DFT results

## CCaFSb in C2/m, no. 12
r²SCAN results
net spin moment: 0.00 μB/atom

## SnIrO4 in P2/m
r2SCAN+rVV10 results
volumetric mass density: 9.20 g/cc
energy above the convex hull of competing phases: 31 meV atom⁻¹
cohesive energy Ec: 5.18 eV atom⁻¹
electronic density of states at the Fermi level N(EF): 0.20 per eV per atom

## cobalt hafnium germanide Co2HfGe in P63/mmc, no. 194
r²SCAN results
net spin moment: 0.00 μB/atom

## CsInPo2 in I4/mcm, no. 140
r2SCAN+rVV10 results
formation energy from the elements: -0.75 eV atom⁻¹

## scandium germanide Sc5Ge2 in Ibam, no. 72
r²SCAN results
volume: 21.5 Å³/atom

## Ni2GaAs in Pmn21
r²SCAN results
bulk modulus B: 143 GPa

## SrCoO(AsO4) in C2/c
r2SCAN+U results
rigidity modulus: 48 GPa
Young modulus: 125 GPa

## palladium tantalum oxide PdTa2O6 in Immm, no. 71
r2SCAN+rVV10 results
volume: 12.2 Å³/atom

## zinc chromium titanium nitride Zn11Cr4TiN16 in P-4, no. 81
GGA-PBEsol results
volumetric mass density: 5.56 g/cc
electronic density of states at the Fermi level N(EF): 0.26 per eV per atom

## iridium cobalt antimonide Ir2CoSb in I4/mmm, no. 139
r²SCAN results
volumetric mass density: 15.82 g/cc
energy above the convex hull of competing phases: 201 meV atom⁻¹
cohesive energy Ec: 5.34 eV atom⁻¹
electronic density of states at the Fermi level N(EF): 0.27 per eV per atom

## chloryl fluoride in P212121, no. 19, (001) surface plane
r²SCAN results
γ_surf: 0.05 J/m^2

## tungsten phosphide in I41md, no. 109, (103) surface plane
r²SCAN results
γ_surf: 1.83 J/m^2